Relaxed structures from a DFT study of these cases:
- an O dangling bond (backed by one Si) with added CH3 near the interface of SiO2 on the polar faces of 4H-SiC
- an O dangling bond (backed by one Si) near the interface of SiO2 on the polar faces of 4H-SiC

They can include metastable forms and reference structures, such as a clean host or a free molecule. Learned potentials proposed many of the starting structures, and made any amorphous part.

A periodic cell (C92H10O63Si120, charge +1, net moment 1 μB), relaxed in r2SCAN:
285
Lattice="11.0972 0 0 -0.4268 11.089 0 -0.8096 0.6209 25.9901" pbc="T T T"
C 4.073 4.634 0.522
C 4.937 1.637 0.641
C 3.18 7.625 0.622
C 10.858 0.113 0.749
C 7.97 1.042 0.723
C 0.977 5.3 0.714
C 6.167 6.863 0.695
C 8.284 9.028 0.69
C 2.325 10.561 0.747
C 1.895 2.384 0.751
C 10.021 3.05 0.773
C 7.04 3.889 0.77
C 9.192 6.064 0.802
C 0.192 8.29 0.792
C 5.311 9.816 0.774
Si 3.633 2.899 1.234
Si 2.762 5.857 1.166
Si 6.6 2.175 1.338
Si 5.748 5.132 1.295
Si 7.859 7.327 1.344
Si 4.885 8.087 1.325
Si 1.905 8.821 1.333
Si 7.039 10.322 1.259
Si 1.466 0.662 1.367
Si 0.611 3.578 1.374
Si 8.745 4.315 1.381
Si -0.218 6.591 1.428
Si 9.989 9.503 1.364
Si 4.039 11.044 1.351
Si 9.641 1.365 1.484
C 2.757 5.842 3.121
C 6.603 2.149 3.226
C 3.628 2.896 3.16
C 5.739 5.11 3.193
C 7.886 7.318 3.226
C 4.887 8.071 3.21
C 1.913 8.805 3.223
C 10.009 9.52 3.248
C 7.043 10.31 3.182
C 4.043 11.034 3.232
C 1.476 0.668 3.25
C 9.611 1.387 3.32
C 0.627 3.608 3.254
C 8.744 4.355 3.254
C -0.213 6.571 3.279
Si 5.317 3.386 3.837
Si 2.348 4.125 3.816
Si 4.456 6.341 3.819
Si 1.505 7.073 3.845
Si 6.599 8.572 3.829
Si 6.178 0.428 3.852
Si 3.192 1.177 3.85
Si 0.218 1.895 3.912
Si 8.306 2.631 3.882
Si 10.453 4.843 3.884
Si 7.447 5.594 3.85
Si 9.589 7.806 3.881
Si 3.614 9.307 3.858
Si 0.627 10.027 3.872
Si 8.734 10.751 3.889
C 6.179 0.414 5.746
C 5.322 3.378 5.738
C 2.352 4.123 5.729
C 7.451 5.594 5.742
C 4.462 6.341 5.723
C 1.502 7.071 5.741
C 6.599 8.563 5.729
C 3.193 1.17 5.753
C 0.21 1.895 5.788
C 8.306 2.629 5.763
C 10.452 4.847 5.764
C 9.594 7.805 5.764
C 3.617 9.302 5.753
C 0.631 10.028 5.767
C 8.734 10.753 5.771
Si 1.492 0.666 6.399
Si 9.589 1.393 6.382
Si 6.595 2.134 6.374
Si 3.622 2.889 6.383
Si 0.649 3.626 6.379
Si 8.738 4.358 6.37
Si 5.739 5.107 6.358
Si 2.772 5.84 6.379
Si -0.206 6.575 6.369
Si 7.875 7.325 6.36
Si 4.894 8.064 6.367
Si 1.917 8.795 6.385
Si 10.021 9.529 6.394
Si 7.025 10.275 6.39
Si 4.047 11.023 6.386
C 8.74 4.357 8.247
C 5.734 5.111 8.242
C -0.203 6.58 8.245
C 7.871 7.332 8.235
C 1.488 0.67 8.289
C 9.585 1.391 8.255
C 6.589 2.126 8.257
C 3.621 2.885 8.283
C 0.653 3.628 8.259
C 2.768 5.84 8.278
C 4.895 8.063 8.262
C 1.916 8.794 8.275
C 10.02 9.534 8.278
C 7.023 10.279 8.281
C 4.045 11.021 8.281
Si 7.002 3.856 8.839
Si 9.173 6.113 8.829
Si 7.883 0.915 8.916
Si 4.891 1.651 8.942
Si 1.921 2.399 8.929
Si 10.05 3.105 8.855
Si 4.042 4.605 8.923
Si 1.063 5.344 8.916
Si 6.174 6.829 8.89
Si 3.199 7.561 8.918
Si 0.208 8.299 8.903
Si 8.306 9.045 8.905
Si 5.319 9.782 8.922
Si 2.344 10.519 8.912
Si -0.654 11.263 8.909
C 10.061 3.093 10.717
C 6.992 3.848 10.689
C 9.17 6.12 10.677
C 7.883 0.921 10.823
C 1.917 2.409 10.835
C 4.043 4.607 10.83
C 1.06 5.342 10.827
C 6.174 6.829 10.784
C 3.202 7.562 10.823
C 0.202 8.294 10.792
C 8.303 9.046 10.798
C 5.318 9.783 10.824
C 2.34 10.518 10.794
C -0.66 11.272 10.796
C 4.886 1.653 10.87
Si 8.736 4.358 11.11
Si 1.484 0.668 11.406
Si 5.775 5.094 11.397
Si -0.252 6.562 11.41
Si 7.886 7.302 11.397
Si 1.906 8.797 11.423
Si 10.019 9.543 11.406
Si 9.589 1.424 11.459
Si 6.611 2.166 11.459
Si 3.606 2.903 11.522
Si 0.612 3.623 11.475
Si 2.769 5.842 11.475
Si 4.908 8.061 11.47
Si 7.025 10.281 11.451
Si 4.029 11 11.483
C 8.751 4.334 12.833
C 1.496 0.658 13.249
C 5.822 5.079 13.27
C -0.278 6.532 13.309
C 7.907 7.27 13.29
C 1.893 8.789 13.29
C 10.023 9.553 13.272
C 7.027 10.28 13.339
C 9.587 1.447 13.42
C 6.628 2.177 13.388
C 0.573 3.62 13.429
C 2.79 5.853 13.385
C 4.927 8.055 13.406
C 4.031 10.981 13.396
C 3.591 2.921 13.496
Si 7.637 5.44 13.804
Si 8.361 2.877 13.893
Si 10.199 4.794 13.869
Si 4.565 6.302 13.935
Si 1.426 7.075 13.913
Si 9.6 7.814 13.866
Si 0.63 10.031 13.89
Si 8.737 10.777 13.947
Si 6.172 0.432 13.977
Si 3.168 1.138 13.979
Si 0.236 1.846 13.973
Si 5.363 3.417 13.986
Si 6.666 8.528 13.978
Si 3.568 9.225 14.034
Si 2.244 4.197 14.095
C 8.698 4.422 15.154
H 1.251 7.168 15.356
O 9.534 7.942 15.496
O 0.698 10.152 15.536
O 6.038 0.463 15.59
O 2.96 0.987 15.605
O 0.434 1.558 15.581
O 5.579 3.65 15.61
O 4.834 6.18 15.557
O 6.988 8.566 15.609
O 8.739 10.516 15.575
O 1.969 4.502 15.717
O 3.355 8.988 15.652
Si 1.518 0.503 16.215
H 8.656 4.475 16.239
Si 8.486 9.008 16.15
H -0.545 3.386 16.526
Si 5.229 4.938 16.536
O 2.494 6.795 17.046
Si 2.449 5.188 17.132
Si 3.104 8.293 17.112
Si 6.192 0.778 17.156
O 7.443 1.78 17.327
O 3.908 4.554 17.379
C -0.312 3.088 17.543
H 0.726 2.787 17.581
O 6.258 5.353 17.703
O 8.749 8.964 17.718
O 4.872 1.518 17.756
O 4.56 8.206 17.788
O 1.191 11.508 17.821
O 10.005 1.975 17.947
O 6.048 10.442 17.877
O 2.112 9.136 18.077
H -0.461 3.938 18.194
Si 8.502 2.236 18.451
O 1.657 4.796 18.487
O 8.397 3.831 18.71
Si 5.561 9.108 18.659
O 8.891 6.503 18.771
Si 1.474 10.348 18.946
Si 8.369 8.026 18.976
O 6.764 8.129 19.092
Si 4.551 2.269 19.164
O 2.985 2.654 19.309
Si 5.806 5.12 19.291
O 5.473 3.545 19.452
Si 8.555 5.156 19.621
O 0.058 10.03 19.648
Si 1.944 3.799 19.748
H 4.689 5.974 19.686
O 8.158 1.357 19.767
O 4.809 9.587 19.989
O 0.543 3.132 20.235
O 2.483 10.726 20.177
O 4.967 1.203 20.298
O 7.085 5.414 20.254
O 9.038 8.63 20.302
O 9.708 4.911 20.72
Si 4.037 10.81 20.679
Si -0.995 9.716 20.833
O 2.507 4.645 21.032
Si 8.675 1.164 21.284
Si -0.545 3.663 21.327
O 9.287 11.011 21.357
O 9.511 2.496 21.697
O 1.065 6.709 21.781
O -0.207 9.046 22.079
O 7.358 0.944 22.223
O 4.504 10.707 22.23
Si 1.646 5.268 22.258
O 0.371 4.266 22.547
Si 0.198 7.659 22.765
Si 5.625 11.539 23.07
O 9.961 6.822 23.204
O 2.488 5.55 23.609
O 5.241 1.591 23.849
O 8.835 4.467 24.093
O 1.131 7.94 24.066
O 4.087 3.71 24.217
O 9.774 2.036 24.302
O 5.084 5.986 24.321
O 3.944 8.182 24.264
O 6.688 8.242 24.276
O 2.407 10.121 24.332
O 8.713 10.378 24.325
O 6.158 10.649 24.3
O 0.008 11.234 24.324
O 2.626 1.586 24.359
Si 9.592 5.885 24.458
Si 3.682 5.182 24.635
Si 4.075 2.214 24.744
Si 5.329 7.513 24.813
Si 2.45 8.565 24.76
Si 7.32 9.673 24.823
Si 1.508 11.319 24.892
Si 9.64 11.627 24.87
Si 8.808 3.124 25.032
O 7.459 2.136 25.32
O -0.095 5.678 25.283
O 8.553 6.767 25.353
H 1.008 3.018 25.645
H 6.261 4.501 25.665
H -0.635 8.862 25.687
H 4.469 10.446 25.671

A periodic cell (C92H10O63Si120, charge +2), relaxed in r2SCAN:
285
Lattice="11.0972 0 0 -0.4268 11.089 0 -0.8096 0.6209 25.9901" pbc="T T T"
C 4.069 4.633 0.527
C 4.933 1.636 0.647
C 3.175 7.623 0.629
C 7.962 1.04 0.735
C 0.974 5.302 0.726
C 6.161 6.862 0.702
C 8.277 9.027 0.698
C 10.852 0.114 0.756
C 1.89 2.384 0.758
C 10.016 3.051 0.781
C 7.036 3.89 0.78
C 9.185 6.066 0.816
C 0.185 8.289 0.801
C 5.306 9.815 0.782
C 2.319 10.559 0.754
Si 3.629 2.897 1.235
Si 2.757 5.853 1.167
Si 6.598 2.175 1.341
Si 5.745 5.131 1.298
Si 7.856 7.321 1.346
Si 4.881 8.083 1.328
Si 1.898 8.817 1.333
Si 7.035 10.32 1.263
Si 1.461 0.661 1.367
Si 0.607 3.579 1.375
Si 8.741 4.316 1.386
Si -0.223 6.585 1.43
Si 9.984 9.5 1.365
Si 4.035 11.042 1.352
Si 9.635 1.365 1.487
C 2.752 5.842 3.131
C 6.597 2.152 3.236
C 3.621 2.898 3.168
C 5.734 5.111 3.203
C 7.879 7.317 3.236
C 4.882 8.069 3.219
C 1.907 8.803 3.229
C 7.036 10.311 3.193
C 4.037 11.035 3.238
C 1.47 0.669 3.256
C 9.604 1.389 3.329
C 0.62 3.609 3.262
C 8.738 4.355 3.267
C -0.22 6.57 3.29
C 10.001 9.521 3.256
Si 3.186 1.177 3.844
Si 5.312 3.386 3.836
Si 2.34 4.124 3.815
Si 4.452 6.338 3.818
Si 1.497 7.071 3.844
Si 6.596 8.569 3.828
Si 6.173 0.43 3.85
Si 0.212 1.896 3.91
Si 8.3 2.632 3.884
Si 10.447 4.843 3.886
Si 7.442 5.593 3.852
Si 9.584 7.803 3.879
Si 3.609 9.305 3.851
Si 0.622 10.026 3.865
Si 8.729 10.753 3.888
C 5.313 3.381 5.749
C 2.339 4.123 5.741
C 4.458 6.338 5.735
C 6.596 8.562 5.74
C 6.173 0.422 5.755
C 3.186 1.172 5.755
C 0.202 1.898 5.796
C 8.298 2.634 5.778
C 10.442 4.848 5.779
C 7.445 5.594 5.756
C 1.492 7.07 5.752
C 9.587 7.806 5.772
C 3.611 9.302 5.754
C 0.625 10.03 5.768
C 8.728 10.761 5.78
Si 1.486 0.668 6.386
Si 9.583 1.402 6.382
Si 6.586 2.143 6.373
Si 3.611 2.892 6.372
Si 0.635 3.626 6.381
Si 8.729 4.361 6.372
Si 5.734 5.106 6.36
Si 2.763 5.842 6.372
Si -0.219 6.576 6.369
Si 7.872 7.324 6.36
Si 4.887 8.066 6.356
Si 1.911 8.797 6.371
Si 10.015 9.533 6.378
Si 7.017 10.278 6.376
Si 4.039 11.025 6.37
C 1.485 0.672 8.288
C 9.581 1.406 8.279
C 6.582 2.14 8.282
C 3.61 2.888 8.285
C 0.633 3.626 8.285
C 8.732 4.36 8.271
C 5.735 5.105 8.268
C 2.762 5.839 8.281
C -0.22 6.577 8.268
C 7.872 7.326 8.258
C 4.887 8.064 8.261
C 1.911 8.795 8.27
C 10.015 9.539 8.269
C 7.015 10.28 8.276
C 4.037 11.021 8.278
Si 7.872 0.913 8.89
Si 4.872 1.651 8.915
Si 1.911 2.401 8.917
Si 10.024 3.128 8.88
Si 7.014 3.868 8.864
Si 4.032 4.607 8.91
Si 1.059 5.346 8.905
Si 9.16 6.097 8.854
Si 6.162 6.836 8.876
Si 3.19 7.564 8.902
Si 0.203 8.306 8.878
Si 8.302 9.054 8.877
Si 5.309 9.784 8.902
Si 2.336 10.52 8.894
Si -0.655 11.264 8.879
C 7.873 0.916 10.811
C 1.91 2.408 10.841
C 10.022 3.126 10.806
C 7.017 3.862 10.77
C 4.036 4.606 10.834
C 1.059 5.341 10.826
C 9.157 6.099 10.753
C 6.162 6.837 10.779
C 3.193 7.563 10.819
C 0.199 8.304 10.771
C 8.302 9.062 10.775
C 5.307 9.785 10.817
C 2.332 10.518 10.787
C -0.65 11.264 10.78
C 4.858 1.647 10.859
Si 8.73 4.379 11.282
Si 7.87 7.338 11.348
Si 1.489 0.664 11.394
Si 9.601 1.385 11.376
Si 6.571 2.139 11.381
Si 5.753 5.11 11.376
Si -0.23 6.584 11.367
Si 1.903 8.798 11.402
Si 10.02 9.536 11.377
Si 7.012 10.271 11.424
Si 3.599 2.905 11.514
Si 0.626 3.625 11.46
Si 2.768 5.846 11.461
Si 4.893 8.065 11.452
Si 4.015 10.988 11.467
C 1.49 0.661 13.242
C 8.709 4.245 13.197
C 7.896 7.335 13.226
C 10.027 9.534 13.25
C 6.55 2.11 13.347
C 5.787 5.097 13.263
C -0.257 6.569 13.252
C 1.884 8.795 13.277
C 7.011 10.275 13.323
C 9.614 1.35 13.386
C 0.594 3.611 13.439
C 2.778 5.856 13.384
C 4.91 8.06 13.399
C 4.002 10.966 13.391
C 3.601 2.921 13.513
Si 8.278 2.523 13.558
Si 10.398 4.888 13.839
Si 7.489 5.638 13.755
Si 9.601 7.818 13.843
Si 4.528 6.323 13.94
Si 1.442 7.096 13.905
Si 0.627 10.028 13.883
Si 8.732 10.697 13.931
Si 6.126 0.37 13.974
Si 3.16 1.131 13.987
Si 0.25 1.831 13.976
Si 5.363 3.425 13.991
Si 6.636 8.547 13.962
Si 3.547 9.22 14.031
Si 2.272 4.198 14.109
C 8.8 4.841 14.815
H 1.223 7.164 15.344
O 4.843 6.178 15.548
O 9.522 7.915 15.468
O 0.68 10.145 15.526
O 6.033 0.474 15.578
O 2.935 0.986 15.607
O 0.405 1.54 15.577
O 5.689 3.682 15.59
H 8.555 4.084 15.567
O 6.982 8.54 15.584
O 3.336 8.979 15.643
O 8.734 10.481 15.557
O 1.936 4.51 15.709
Si 8.478 8.975 16.148
Si 1.498 0.489 16.226
H 10.447 3.429 16.478
Si 5.241 4.942 16.538
O 2.51 6.784 17.026
Si 2.45 5.18 17.131
Si 3.1 8.291 17.116
Si 6.199 0.779 17.156
O 7.464 1.774 17.299
O 3.903 4.505 17.311
H 0.683 2.867 17.47
C -0.363 3.136 17.49
O 4.884 1.533 17.738
O 6.244 5.371 17.711
O 8.749 8.934 17.706
O 4.562 8.212 17.769
O 1.169 11.496 17.824
O 10.005 2.009 17.928
O 6.052 10.437 17.857
H -0.497 3.989 18.142
O 2.1 9.13 18.069
Si 8.499 2.235 18.456
O 1.669 4.789 18.48
O 8.367 3.829 18.698
Si 5.559 9.11 18.657
O 8.878 6.488 18.763
Si 8.364 8.01 18.982
Si 1.462 10.336 18.958
O 6.759 8.125 19.079
Si 4.544 2.266 19.158
O 2.977 2.646 19.288
Si 5.796 5.124 19.307
O 5.459 3.549 19.436
Si 8.545 5.146 19.625
O 0.046 10.014 19.647
H 4.671 5.974 19.683
O 8.164 1.339 19.753
Si 1.939 3.788 19.75
O 4.799 9.589 19.975
O 0.529 3.129 20.205
O 2.479 10.722 20.172
O 4.965 1.194 20.277
O 7.077 5.413 20.261
O 9.033 8.618 20.299
O 9.702 4.895 20.71
Si 4.032 10.808 20.683
Si -0.999 9.7 20.845
O 2.505 4.632 21.026
Si 8.668 1.149 21.285
Si -0.547 3.649 21.323
O 9.278 10.996 21.352
O 9.508 2.482 21.68
O 1.059 6.693 21.78
O -0.207 9.029 22.079
O 7.345 0.937 22.209
O 4.502 10.706 22.225
Si 1.646 5.256 22.261
O 0.376 4.243 22.535
Si 0.198 7.642 22.776
Si 5.62 11.536 23.077
O 9.96 6.809 23.209
O 2.488 5.538 23.606
O 5.233 1.589 23.844
O 8.831 4.463 24.096
O 1.135 7.928 24.067
O 4.088 3.707 24.223
O 9.763 2.034 24.301
O 5.08 5.986 24.325
O 3.941 8.182 24.269
O 6.681 8.243 24.279
O 2.396 10.118 24.335
O 8.708 10.377 24.329
O 6.156 10.649 24.302
O 0.001 11.237 24.328
O 2.623 1.583 24.364
Si 9.586 5.881 24.473
Si 3.681 5.179 24.642
Si 4.072 2.212 24.75
Si 5.325 7.512 24.82
Si 2.447 8.562 24.767
Si 7.316 9.669 24.83
Si 1.501 11.318 24.897
Si 9.633 11.628 24.877
Si 8.8 3.123 25.039
O 7.452 2.136 25.328
O -0.098 5.665 25.288
O 8.544 6.764 25.359
H 1.003 3.018 25.652
H 6.258 4.503 25.675
H -0.644 8.86 25.695
H 4.465 10.444 25.679

A periodic cell (C92H10O63Si120, charge +2), relaxed in r2SCAN:
285
Lattice="11.0972 0 0 -0.4268 11.089 0 -0.8096 0.6209 25.9901" pbc="T T T"
C 4.058 4.627 0.516
C 4.922 1.631 0.636
C 3.167 7.62 0.615
C 10.845 0.107 0.743
C 7.957 1.036 0.712
C 1.881 2.379 0.745
C 0.959 5.29 0.701
C 6.155 6.856 0.689
C 8.271 9.023 0.684
C 2.311 10.556 0.741
C 10.006 3.043 0.766
C 7.024 3.882 0.764
C 9.182 6.055 0.788
C 0.18 8.284 0.785
C 5.297 9.811 0.767
Si 3.618 2.895 1.229
Si 2.749 5.855 1.161
Si 6.581 2.169 1.332
Si 5.731 5.128 1.29
Si 7.843 7.327 1.34
Si 4.87 8.082 1.319
Si 1.892 8.818 1.327
Si 7.023 10.318 1.251
Si 4.023 11.04 1.345
Si 1.451 0.657 1.361
Si 0.593 3.57 1.37
Si 8.728 4.307 1.375
Si -0.231 6.593 1.426
Si 9.974 9.5 1.359
Si 9.627 1.359 1.479
C 2.742 5.835 3.115
C 1.463 0.662 3.245
C 6.59 2.141 3.22
C 3.614 2.889 3.156
C 0.613 3.602 3.249
C 8.73 4.348 3.248
C 5.725 5.103 3.188
C 7.874 7.31 3.221
C 4.873 8.064 3.205
C 1.9 8.799 3.218
C 9.996 9.514 3.243
C 7.03 10.304 3.175
C 4.029 11.028 3.227
C 9.597 1.381 3.316
C -0.226 6.564 3.274
Si 6.162 0.422 3.849
Si 3.177 1.172 3.846
Si 5.302 3.38 3.833
Si 2.333 4.12 3.812
Si 7.431 5.588 3.846
Si 4.441 6.335 3.815
Si 1.493 7.07 3.842
Si 6.583 8.567 3.825
Si 0.204 1.889 3.909
Si 8.291 2.625 3.878
Si 10.437 4.837 3.88
Si 9.575 7.802 3.879
Si 3.6 9.302 3.854
Si 0.613 10.022 3.868
Si 8.719 10.746 3.885
C 6.166 0.407 5.742
C 3.18 1.163 5.75
C 5.308 3.37 5.733
C 2.338 4.116 5.726
C 7.438 5.587 5.737
C 4.448 6.334 5.718
C 1.489 7.064 5.737
C 6.586 8.556 5.724
C 3.603 9.295 5.749
C 0.197 1.889 5.785
C 8.292 2.623 5.759
C 10.439 4.841 5.76
C 9.581 7.798 5.76
C 0.618 10.021 5.764
C 8.72 10.746 5.768
Si 1.479 0.659 6.397
Si 9.576 1.387 6.38
Si 6.582 2.126 6.371
Si 3.609 2.881 6.38
Si 0.635 3.618 6.377
Si 8.725 4.351 6.366
Si 5.726 5.099 6.355
Si 2.759 5.832 6.377
Si -0.219 6.568 6.366
Si 7.862 7.317 6.357
Si 4.881 8.056 6.364
Si 1.905 8.788 6.382
Si 10.009 9.522 6.392
Si 7.013 10.268 6.388
Si 4.034 11.016 6.383
C 8.726 4.35 8.244
C 5.72 5.104 8.238
C -0.216 6.574 8.242
C 7.857 7.325 8.231
C 1.475 0.663 8.286
C 9.571 1.384 8.254
C 6.575 2.119 8.254
C 3.608 2.878 8.28
C 0.64 3.621 8.257
C 2.754 5.833 8.274
C 4.881 8.056 8.258
C 1.903 8.788 8.272
C 10.006 9.528 8.275
C 7.009 10.272 8.278
C 4.032 11.014 8.278
Si 6.988 3.847 8.837
Si 9.16 6.106 8.827
Si 7.87 0.907 8.915
Si 4.878 1.643 8.941
Si 1.908 2.391 8.929
Si 10.036 3.098 8.855
Si 4.029 4.598 8.921
Si 1.051 5.337 8.916
Si 6.161 6.822 8.888
Si 3.187 7.554 8.917
Si 0.196 8.291 8.902
Si 8.294 9.037 8.904
Si 5.306 9.774 8.921
Si 2.331 10.511 8.911
Si -0.666 11.256 8.908
C 10.048 3.086 10.718
C 6.977 3.841 10.686
C 9.156 6.114 10.674
C 7.869 0.915 10.821
C 1.903 2.402 10.833
C 4.03 4.601 10.827
C 1.046 5.335 10.825
C 6.16 6.823 10.781
C 3.189 7.555 10.821
C 0.188 8.287 10.789
C 8.289 9.039 10.796
C 5.304 9.777 10.821
C 2.327 10.511 10.792
C -0.674 11.266 10.794
C 4.872 1.646 10.868
Si 8.718 4.356 11.109
Si 1.469 0.663 11.408
Si 5.759 5.09 11.397
Si -0.268 6.556 11.412
Si 7.871 7.297 11.398
Si 1.89 8.792 11.424
Si 10.003 9.537 11.408
Si 9.573 1.418 11.463
Si 6.596 2.16 11.462
Si 3.592 2.898 11.525
Si 0.598 3.618 11.478
Si 2.755 5.836 11.477
Si 4.893 8.056 11.472
Si 7.01 10.276 11.453
Si 4.014 10.994 11.486
C 8.743 4.321 12.832
C 1.484 0.65 13.248
C 5.812 5.07 13.267
C -0.291 6.523 13.309
C 7.896 7.26 13.288
C 1.881 8.781 13.289
C 10.011 9.545 13.271
C 7.015 10.272 13.338
C 9.575 1.437 13.419
C 6.616 2.169 13.387
C 0.562 3.612 13.427
C 2.778 5.846 13.385
C 4.916 8.047 13.404
C 4.018 10.972 13.395
C 3.579 2.914 13.495
Si 7.623 5.434 13.807
Si 8.347 2.87 13.898
Si 10.185 4.787 13.874
Si 4.552 6.295 13.94
Si 1.412 7.069 13.918
Si 9.586 7.807 13.87
Si 0.616 10.025 13.894
Si 6.158 0.425 13.983
Si 3.155 1.132 13.984
Si 0.222 1.839 13.978
Si 5.35 3.411 13.991
Si 6.653 8.522 13.982
Si 3.553 9.217 14.04
Si 8.723 10.769 13.952
Si 2.23 4.192 14.102
C 8.683 4.417 15.153
H 1.235 7.162 15.36
O 9.521 7.935 15.497
O 0.684 10.146 15.536
O 6.023 0.455 15.592
O 2.946 0.98 15.605
O 0.422 1.55 15.581
O 5.571 3.645 15.61
O 4.826 6.171 15.556
O 6.976 8.557 15.608
O 8.726 10.507 15.576
O 1.949 4.497 15.717
O 3.34 8.977 15.652
Si 1.506 0.496 16.221
H 8.641 4.47 16.239
Si 8.472 9 16.158
H -0.547 3.386 16.527
Si 5.215 4.93 16.542
O 2.479 6.786 17.04
Si 2.432 5.181 17.137
Si 3.089 8.284 17.117
Si 6.178 0.769 17.161
O 7.429 1.771 17.323
O 3.891 4.542 17.373
C -0.321 3.08 17.543
H 0.715 2.776 17.588
O 6.243 5.346 17.707
O 8.736 8.957 17.723
O 4.857 1.51 17.756
O 4.546 8.196 17.787
O 1.178 11.502 17.824
O 9.99 1.967 17.933
O 6.033 10.431 17.876
O 2.095 9.128 18.075
H -0.473 3.926 18.197
Si 8.489 2.23 18.447
O 1.643 4.787 18.489
O 8.386 3.826 18.704
Si 5.547 9.098 18.662
O 8.878 6.496 18.772
Si 1.457 10.339 18.949
Si 8.354 8.018 18.982
O 6.749 8.118 19.091
Si 4.536 2.26 19.166
O 2.97 2.644 19.31
Si 5.792 5.111 19.298
O 5.459 3.536 19.452
Si 8.542 5.149 19.619
O 0.038 10.024 19.644
Si 1.929 3.788 19.75
H 4.675 5.964 19.691
O 8.147 1.353 19.764
O 4.793 9.576 19.99
O 0.529 3.121 20.237
O 2.466 10.715 20.179
O 4.953 1.192 20.298
O 7.074 5.403 20.257
O 9.02 8.625 20.308
O 9.696 4.904 20.718
Si 4.021 10.8 20.678
Si 10.086 9.713 20.831
O 2.492 4.635 21.033
Si 8.66 1.159 21.281
Si -0.56 3.655 21.326
O 9.273 11.008 21.36
O 9.493 2.492 21.701
O 1.053 6.705 21.777
O -0.219 9.046 22.077
O 7.344 0.937 22.222
O 4.487 10.697 22.23
Si 1.629 5.262 22.253
O 0.352 4.263 22.549
Si 0.186 7.657 22.756
Si 5.61 11.53 23.062
O 9.947 6.821 23.196
O 2.469 5.546 23.609
O 5.229 1.58 23.851
O 8.815 4.463 24.09
O 1.115 7.936 24.063
O 4.077 3.704 24.213
O 9.759 2.029 24.298
O 5.072 5.978 24.318
O 3.933 8.176 24.259
O 6.681 8.23 24.274
O 2.398 10.117 24.329
O 8.701 10.368 24.321
O 6.143 10.639 24.296
O -0.005 11.226 24.319
O 2.609 1.584 24.355
Si 9.576 5.879 24.441
Si 3.668 5.177 24.624
Si 4.061 2.207 24.734
Si 2.437 8.559 24.748
Si 5.316 7.506 24.803
Si 7.306 9.666 24.812
Si 1.495 11.314 24.881
Si 9.627 11.619 24.86
Si 8.792 3.117 25.023
O 7.443 2.129 25.317
O -0.114 5.683 25.28
O 8.547 6.764 25.352
H 0.993 3.014 25.639
H 6.245 4.493 25.659
H -0.647 8.855 25.68
H 4.456 10.44 25.664
